r2SCAN run on MnRh2WO8 (Cmmm, No. 65), -3.6% biaxial strain in the (100) plane finished: average volume per atom = 9.9 Å^3/atom